Relaxed structures from a DFT study of interstitial Cu at the Sb core of the 30° Shockley partial in AlSb (F-43m)

They can include metastable forms and reference structures, such as a clean host or a free molecule. Learned potentials proposed many of the starting structures, and made any amorphous part.

The defect in the dipole's cell (Al288CuSb288, charge -2, net moment 1 μB), relaxed in r2SCAN:
577
Lattice="23.3494 -21.4254 1.0394 22.1577 21.4254 -0.9375 0 0 17.4789" pbc="T T T"
Sb 13.61 10.241 -0.411
Al 16.151 11.125 -0.27
Al 31.3 11.159 -0.324
Sb 18.726 6.677 -0.222
Sb 26.311 6.674 -0.18
Al 21.254 7.562 -0.181
Al 28.826 7.565 -0.236
Sb 21.231 10.238 -0.193
Sb 28.795 10.235 -0.237
Al 23.757 11.129 -0.184
Sb 16.181 13.808 -0.237
Al 18.721 14.694 -0.156
Al 26.287 14.704 -0.173
Al 26.383 4.002 -0.121
Sb 23.765 13.804 -0.142
Sb 18.786 17.37 -0.061
Sb 26.327 17.378 -0.089
Al 16.508 0.427 0.033
Al 24.011 0.436 0.037
Al 21.325 18.279 -0.03
Al 29.268 -3.115 0.247
Al 14.114 -3.142 0.271
Sb 34.464 -3.909 0.412
Al 11.689 -6.816 0.514
Al 34.444 -6.614 0.516
Sb 11.681 -4.19 0.509
Sb 9.144 -7.615 0.652
Al 6.684 -3.123 0.784
Al 37.026 -3.066 0.909
Sb 6.764 -0.44 0.992
Al 4.297 0.462 1.055
Sb 44.863 -0.466 1.187
Al 42.376 0.446 1.243
Sb 4.605 3.134 1.315
Sb 37.192 -0.406 1.369
Al 7.181 3.989 1.38
Sb 7.236 6.679 1.482
Al 37.579 4.079 1.623
Sb 37.621 6.739 1.669
Al 9.786 7.546 1.659
Al 12.343 11.166 1.748
Sb 12.422 3.047 1.785
Sb 35.07 3.261 1.811
Al 32.586 7.628 1.807
Sb 32.57 10.286 1.836
Al 14.942 3.985 1.929
Sb 14.905 6.67 1.85
Sb 30.094 6.684 1.94
Al 17.44 7.56 1.948
Sb 17.429 10.24 1.929
Al 30.157 4.009 2.003
Sb 22.525 6.672 2.012
Al 25.045 7.561 2.005
Sb 25.015 10.233 1.997
Al 19.963 11.128 1.989
Al 27.534 11.125 1.956
Sb 19.981 13.805 2.031
Sb 27.529 13.793 1.996
Sb 10.347 -0.653 2.1
Sb 32.742 -0.451 2.116
Sb 20.071 3.111 2.056
Sb 27.652 3.111 2.067
Al 22.591 3.998 2.074
Al 22.512 14.7 2.053
Sb 22.565 17.376 2.145
Al 25.094 18.286 2.12
Sb 25.305 -0.457 2.219
Al 12.738 0.393 2.187
Al 20.229 0.44 2.227
Al 27.813 0.439 2.179
Sb 17.728 -0.454 2.265
Sb 20.389 -18.298 2.397
Al 22.909 -17.391 2.359
Sb 22.987 -14.714 2.44
Al 25.514 -13.82 2.448
Al 22.991 -6.687 2.445
Sb 22.931 -4.015 2.372
Al 17.87 -3.126 2.39
Al 25.45 -3.128 2.376
Al 17.973 -13.804 2.508
Sb 17.978 -11.135 2.536
Sb 25.544 -11.142 2.477
Al 28.076 -10.255 2.522
Al 20.494 -10.248 2.484
Sb 20.473 -7.576 2.466
Sb 28.072 -7.578 2.493
Al 15.421 -6.697 2.539
Sb 15.372 -4.027 2.464
Sb 30.564 -4.008 2.473
Al 33.091 -3.075 2.527
Al 30.605 -6.686 2.571
Al 35.054 0.722 2.618
Sb 33.163 -11.179 2.669
Al 12.941 -10.286 2.675
Sb 12.928 -7.631 2.707
Sb 35.716 -7.559 2.734
Al 10.4 -3.216 2.65
Al 7.884 -6.736 2.854
Sb 7.896 -4.083 2.927
Al 38.265 -6.704 2.977
Sb 38.323 -4.024 3.07
Al 40.888 -3.147 3.174
Sb 3.076 -0.456 3.242
Al 8.189 0.405 3.155
Al 0.587 0.453 3.302
Sb 41.14 -0.478 3.411
Al 38.647 0.395 3.511
Sb 8.479 3.074 3.562
Sb 38.8 3.095 3.755
Al 11.044 3.933 3.869
Sb 11.063 6.633 3.877
Al 36.364 7.628 3.869
Al 33.868 4.187 4.006
Sb 33.828 6.826 4
Al 13.604 7.545 4.009
Sb 13.612 10.244 3.961
Al 31.312 11.151 4.044
Sb 18.721 6.672 4.15
Al 28.832 7.576 4.13
Sb 28.799 10.246 4.131
Al 16.151 11.133 4.102
Sb 16.176 13.818 4.137
Sb 16.251 3.098 4.157
Sb 31.426 3.112 4.175
Al 18.781 3.995 4.223
Al 26.382 4.001 4.245
Sb 26.318 6.676 4.188
Al 21.251 7.559 4.19
Sb 21.231 10.235 4.176
Al 23.758 11.129 4.186
Sb 23.77 13.804 4.227
Al 18.718 14.698 4.22
Al 26.294 14.704 4.198
Al 31.523 0.416 4.326
Sb 23.871 3.109 4.268
Sb 18.778 17.375 4.322
Sb 26.336 17.378 4.281
Al 21.319 18.281 4.347
Sb 21.524 -0.453 4.41
Sb 29.025 -0.458 4.406
Al 16.418 0.429 4.429
Al 24.028 0.438 4.39
Sb 24.154 -18.292 4.534
Al 26.693 -17.39 4.539
Al 21.651 -3.124 4.545
Sb 13.909 -0.469 4.457
Al 19.142 -17.402 4.601
Sb 26.776 -14.71 4.632
Al 21.731 -13.824 4.634
Sb 24.262 -7.58 4.638
Al 19.203 -6.687 4.65
Sb 19.142 -4.016 4.579
Sb 26.733 -4.021 4.583
Al 14.103 -3.139 4.645
Al 29.257 -3.12 4.624
Sb 19.214 -14.722 4.674
Al 29.317 -13.824 4.69
Sb 21.752 -11.147 4.664
Sb 29.356 -11.139 4.717
Al 24.275 -10.255 4.66
Al 16.716 -10.245 4.729
Sb 16.692 -7.578 4.716
Al 26.788 -6.695 4.665
Sb 14.207 -11.141 4.843
Al 31.898 -10.254 4.831
Sb 31.915 -7.557 4.78
Sb 34.481 -3.909 4.776
Al 11.649 -6.715 4.887
Al 34.451 -6.615 4.883
Sb 11.618 -4.048 4.859
Sb 9.139 -7.613 5.022
Al 6.702 -3.147 5.148
Al 35.11 0.721 5.233
Al 37.064 -3.102 5.259
Sb 6.88 -0.47 5.318
Al 4.392 0.451 5.415
Sb 44.828 -0.461 5.574
Al 42.328 0.445 5.646
Sb 37.418 -0.476 5.72
Sb 4.611 3.131 5.674
Al 7.164 4.015 5.696
Sb 7.232 6.695 5.84
Al 37.603 4.081 5.955
Sb 37.63 6.74 6.023
Al 9.782 7.551 6.028
Sb 12.412 3.079 6.113
Sb 35.112 3.237 6.134
Al 12.343 11.169 6.12
Sb 14.891 6.65 6.229
Al 32.581 7.644 6.212
Sb 32.567 10.3 6.225
Al 14.992 3.962 6.339
Al 30.148 4.017 6.34
Sb 30.09 6.692 6.31
Al 17.433 7.549 6.32
Sb 17.425 10.232 6.297
Al 27.539 11.129 6.329
Sb 20.078 3.111 6.425
Sb 27.645 3.113 6.435
Al 22.597 3.999 6.444
Sb 22.528 6.674 6.381
Al 25.049 7.563 6.372
Sb 25.019 10.237 6.367
Al 19.961 11.121 6.359
Sb 19.986 13.799 6.398
Sb 27.534 13.799 6.371
Al 22.516 14.699 6.421
Sb 32.958 -0.391 6.471
Sb 22.576 17.375 6.511
Al 25.106 18.289 6.491
Sb 17.742 -0.456 6.605
Sb 25.278 -0.46 6.598
Al 20.242 0.44 6.575
Al 27.774 0.44 6.574
Al 22.909 -17.394 6.734
Sb 22.927 -4.017 6.741
Al 25.444 -3.13 6.747
Al 12.609 0.328 6.657
Sb 20.383 -18.299 6.772
Sb 22.987 -14.716 6.812
Al 25.516 -13.819 6.819
Sb 25.548 -11.14 6.847
Sb 20.472 -7.576 6.834
Al 22.989 -6.689 6.815
Sb 15.365 -4.027 6.834
Sb 30.59 -3.988 6.838
Al 17.865 -3.128 6.755
Al 17.979 -13.801 6.871
Sb 17.98 -11.133 6.902
Al 28.082 -10.253 6.894
Al 20.495 -10.247 6.852
Sb 28.083 -7.572 6.863
Al 15.42 -6.695 6.904
Al 30.618 -6.672 6.94
Al 33.121 -3.041 6.885
Sb 33.163 -11.177 7.042
Al 12.933 -10.258 7.035
Sb 12.913 -7.596 7.056
Sb 35.711 -7.557 7.107
Al 10.414 -3.221 7.104
Al 7.891 -6.731 7.231
Cu 10.474 1.676 7.216
Sb 7.9 -4.072 7.31
Al 38.259 -6.7 7.358
Sb 38.305 -4.018 7.467
Al 8.116 0.401 7.538
Al 40.867 -3.137 7.554
Sb 3.113 -0.453 7.583
Al 0.622 0.453 7.646
Sb 41.048 -0.459 7.821
Sb 8.406 3.138 7.92
Sb 10.484 -0.715 7.993
Al 38.546 0.474 7.963
Sb 38.782 3.148 8.136
Al 36.366 7.61 8.226
Al 11.096 3.949 8.312
Al 33.864 4.062 8.348
Sb 11.055 6.639 8.253
Sb 13.61 10.242 8.331
Sb 33.852 6.731 8.356
Al 13.603 7.543 8.39
Al 31.302 11.171 8.42
Sb 31.388 3.137 8.533
Sb 18.726 6.678 8.521
Al 28.828 7.571 8.503
Sb 21.234 10.24 8.547
Sb 28.798 10.242 8.504
Al 16.152 11.125 8.472
Sb 16.182 13.808 8.502
Al 31.604 0.474 8.613
Sb 16.278 3.09 8.556
Sb 23.874 3.11 8.64
Al 18.797 4.002 8.594
Al 26.385 4.005 8.617
Sb 26.314 6.677 8.559
Al 21.255 7.564 8.559
Al 23.76 11.133 8.556
Sb 23.772 13.809 8.599
Al 18.723 14.695 8.584
Al 26.296 14.71 8.573
Sb 29.097 -0.449 8.74
Sb 18.789 17.371 8.678
Sb 26.342 17.385 8.656
Al 21.328 18.279 8.709
Sb 14.021 -0.468 8.825
Sb 21.513 -0.455 8.776
Al 16.506 0.42 8.8
Al 24.014 0.437 8.766
Sb 24.172 -18.292 8.903
Al 26.713 -17.39 8.912
Sb 19.138 -4.019 8.944
Sb 26.741 -4.014 8.948
Al 21.647 -3.126 8.912
Al 19.143 -17.394 8.976
Sb 19.212 -14.716 9.045
Sb 26.78 -14.712 9.001
Al 21.732 -13.821 9.005
Sb 21.755 -11.144 9.033
Al 24.278 -10.253 9.029
Sb 24.266 -7.577 9.005
Al 19.198 -6.69 9.016
Al 26.793 -6.69 9.032
Al 14.102 -3.142 9.023
Al 29.269 -3.116 8.986
Al 29.322 -13.834 9.067
Sb 29.358 -11.148 9.09
Al 16.712 -10.253 9.095
Sb 16.687 -7.585 9.08
Sb 14.2 -11.152 9.194
Al 31.898 -10.255 9.205
Sb 31.911 -7.559 9.153
Sb 34.464 -3.909 9.151
Al 11.669 -6.745 9.281
Al 34.444 -6.614 9.256
Sb 11.632 -4.097 9.297
Sb 9.143 -7.601 9.401
Al 6.706 -3.12 9.535
Al 37.025 -3.066 9.648
Sb 6.817 -0.434 9.714
Al 4.338 0.46 9.806
Sb 44.868 -0.464 9.915
Al 42.379 0.447 9.976
Sb 37.189 -0.406 10.107
Sb 4.622 3.135 10.056
Al 7.19 3.998 10.191
Sb 7.24 6.685 10.221
Al 37.577 4.08 10.357
Sb 37.62 6.74 10.397
Al 9.791 7.544 10.425
Sb 12.406 3.018 10.534
Sb 35.069 3.261 10.548
Al 32.586 7.629 10.546
Al 12.344 11.168 10.491
Sb 14.898 6.651 10.599
Sb 32.57 10.286 10.575
Al 14.932 3.959 10.691
Al 30.157 4.009 10.742
Sb 30.094 6.684 10.679
Al 17.433 7.553 10.691
Al 25.049 7.566 10.744
Sb 17.426 10.235 10.669
Sb 25.02 10.238 10.737
Al 19.96 11.125 10.729
Al 27.539 11.133 10.698
Sb 27.539 13.802 10.741
Sb 20.083 3.112 10.799
Sb 27.652 3.111 10.805
Al 22.599 4.002 10.814
Sb 22.529 6.676 10.751
Sb 19.981 13.804 10.77
Al 22.511 14.7 10.792
Sb 32.739 -0.451 10.856
Al 27.813 0.439 10.916
Sb 22.567 17.376 10.884
Al 25.097 18.287 10.863
Sb 17.778 -0.461 10.993
Sb 25.305 -0.457 10.953
Al 12.576 0.33 10.952
Al 20.264 0.441 10.954
Sb 20.394 -18.298 11.136
Al 22.917 -17.392 11.099
Sb 22.93 -4.014 11.107
Al 17.871 -3.134 11.127
Al 25.449 -3.127 11.113
Sb 22.989 -14.715 11.179
Al 17.973 -13.804 11.244
Al 25.518 -13.822 11.189
Sb 25.545 -11.144 11.217
Al 20.494 -10.247 11.22
Sb 20.472 -7.576 11.2
Sb 28.072 -7.581 11.233
Al 22.99 -6.687 11.182
Sb 15.373 -4.035 11.206
Sb 30.564 -4.009 11.213
Sb 17.978 -11.135 11.27
Al 28.078 -10.26 11.265
Al 15.427 -6.702 11.274
Al 30.604 -6.687 11.313
Al 33.09 -3.075 11.267
Sb 33.165 -11.18 11.414
Al 12.942 -10.289 11.4
Sb 12.935 -7.638 11.432
Al 35.052 0.722 11.357
Sb 35.716 -7.558 11.473
Al 10.419 -3.133 11.53
Al 7.894 -6.714 11.607
Al 38.265 -6.703 11.716
Sb 7.917 -4.058 11.687
Sb 38.323 -4.024 11.809
Al 40.887 -3.146 11.911
Al 8.144 0.408 11.91
Sb 3.071 -0.454 11.971
Al 0.583 0.454 12.031
Sb 41.139 -0.476 12.144
Al 38.646 0.397 12.247
Sb 10.509 -0.608 12.276
Sb 8.475 3.071 12.341
Sb 38.798 3.098 12.491
Sb 11.068 6.604 12.631
Al 36.367 7.618 12.601
Al 11.063 3.891 12.654
Al 33.866 4.185 12.744
Sb 33.828 6.823 12.737
Sb 13.61 10.242 12.701
Al 13.6 7.541 12.755
Al 16.149 11.131 12.842
Al 31.31 11.147 12.784
Sb 16.267 3.092 12.904
Sb 31.424 3.111 12.914
Sb 18.725 6.674 12.889
Sb 26.318 6.675 12.927
Al 21.253 7.562 12.929
Al 28.832 7.573 12.869
Sb 21.232 10.237 12.916
Sb 28.798 10.241 12.871
Al 23.758 11.13 12.925
Sb 16.175 13.817 12.876
Al 26.292 14.706 12.939
Sb 23.874 3.109 13.009
Al 18.785 3.998 12.962
Al 26.384 4.001 12.985
Sb 23.769 13.805 12.966
Al 18.716 14.698 12.958
Sb 26.336 17.379 13.024
Sb 14.032 -0.482 13.142
Sb 21.539 -0.453 13.148
Sb 29.021 -0.458 13.146
Al 24.038 0.438 13.129
Al 31.519 0.415 13.065
Sb 18.775 17.375 13.059
Al 21.315 18.281 13.083
Al 16.504 0.421 13.162
Sb 24.164 -18.291 13.274
Al 19.141 -17.4 13.337
Al 26.706 -17.389 13.289
Sb 19.149 -4.019 13.315
Sb 26.731 -4.021 13.321
Al 21.655 -3.125 13.281
Sb 19.212 -14.721 13.412
Sb 26.779 -14.71 13.373
Al 21.73 -13.823 13.372
Al 29.324 -13.834 13.443
Sb 21.75 -11.145 13.402
Al 24.274 -10.255 13.398
Sb 24.259 -7.579 13.376
Al 19.206 -6.689 13.387
Al 26.786 -6.695 13.404
Al 14.11 -3.146 13.397
Al 29.255 -3.12 13.363
Sb 29.359 -11.146 13.46
Al 16.719 -10.249 13.466
Sb 16.697 -7.583 13.452
Sb 31.915 -7.558 13.521
Sb 34.481 -3.908 13.516
Sb 14.213 -11.155 13.567
Al 31.9 -10.256 13.577
Al 11.681 -6.784 13.644
Al 34.45 -6.615 13.623
Sb 11.657 -4.149 13.643
Sb 9.147 -7.62 13.765
Al 6.697 -3.124 13.899
Al 37.064 -3.1 13.998
Al 35.109 0.721 13.972
Sb 6.803 -0.443 14.068
Al 4.335 0.461 14.167
Sb 44.82 -0.46 14.305
Al 42.323 0.446 14.379
Sb 4.614 3.135 14.428
Sb 37.42 -0.474 14.458
Al 7.186 3.997 14.505
Sb 7.24 6.684 14.595
Al 37.602 4.082 14.694
Sb 37.628 6.741 14.763
Al 9.794 7.536 14.783
Sb 12.404 3.021 14.892
Sb 35.112 3.237 14.872
Al 12.341 11.168 14.859
Al 14.932 3.959 15.046
Sb 14.899 6.651 14.964
Sb 30.088 6.687 15.049
Al 32.58 7.635 14.951
Sb 17.426 10.234 15.035
Sb 32.569 10.289 14.962
Al 30.146 4.013 15.08
Sb 22.529 6.674 15.119
Al 17.432 7.552 15.058
Al 25.049 7.561 15.111
Sb 25.016 10.233 15.106
Al 19.96 11.122 15.098
Al 27.535 11.123 15.067
Sb 19.982 13.799 15.137
Sb 27.529 13.79 15.109
Sb 32.957 -0.391 15.21
Sb 20.081 3.113 15.165
Sb 27.643 3.111 15.176
Al 22.598 4 15.183
Al 22.511 14.697 15.159
Sb 22.566 17.372 15.248
Al 25.092 18.285 15.226
Sb 25.274 -0.46 15.344
Al 12.656 0.351 15.278
Al 20.273 0.443 15.321
Al 27.771 0.438 15.317
Sb 17.788 -0.459 15.352
Sb 20.381 -18.298 15.509
Al 22.907 -17.392 15.47
Sb 22.985 -14.714 15.55
Sb 22.926 -4.016 15.482
Al 17.881 -3.131 15.495
Al 25.443 -3.13 15.486
Al 17.977 -13.801 15.611
Al 25.515 -13.818 15.559
Sb 17.979 -11.133 15.643
Sb 25.546 -11.139 15.586
Al 28.081 -10.254 15.634
Al 20.494 -10.246 15.592
Sb 20.47 -7.575 15.576
Sb 28.081 -7.572 15.601
Al 15.433 -6.706 15.645
Al 22.987 -6.688 15.555
Sb 15.387 -4.039 15.574
Sb 30.588 -3.987 15.577
Al 33.12 -3.041 15.624
Al 30.616 -6.67 15.679
Sb 33.165 -11.187 15.783
Al 12.949 -10.311 15.774
Sb 12.95 -7.667 15.794
Sb 35.711 -7.557 15.846
Al 10.418 -3.263 15.855
Al 7.883 -6.737 15.967
Al 38.259 -6.7 16.097
Sb 7.892 -4.082 16.052
Sb 38.305 -4.017 16.206
Al 40.866 -3.136 16.293
Sb 10.447 -0.666 16.293
Sb 3.067 -0.457 16.326
Al 8.059 0.421 16.29
Al 0.59 0.457 16.387
Sb 41.05 -0.458 16.561
Al 38.547 0.475 16.703
Sb 8.465 3.076 16.689
Sb 38.78 3.15 16.876
Al 11.061 3.882 17.013
Sb 11.066 6.598 16.997
Al 36.369 7.602 16.975
Al 33.865 4.06 17.089
Sb 33.853 6.729 17.097
Al 13.598 7.541 17.117
Sb 16.265 3.097 17.267
Sb 31.389 3.136 17.273
Al 18.784 4 17.328
Al 31.604 0.474 17.353
Sb 23.871 3.108 17.382
Sb 14.036 -0.472 17.505
Sb 21.509 -0.454 17.536
Sb 29.097 -0.448 17.482
Sb 24.161 -18.289 17.642
Al 19.141 -17.393 17.714
Al 26.701 -17.387 17.653
Sb 26.778 -14.708 17.741
Al 21.73 -13.82 17.744
Sb 24.264 -7.576 17.745
Sb 19.143 -4.018 17.691
Sb 26.74 -4.013 17.688
Al 21.65 -3.125 17.657
Sb 19.21 -14.715 17.785
Al 29.323 -13.833 17.809
Sb 21.753 -11.143 17.773
Sb 29.357 -11.146 17.829
Al 16.713 -10.255 17.84
Al 24.276 -10.252 17.768
Sb 16.69 -7.586 17.829
Al 19.2 -6.689 17.762
Al 26.792 -6.689 17.771
Al 31.897 -10.254 17.94
Sb 31.911 -7.557 17.89
Sb 14.205 -11.163 17.951
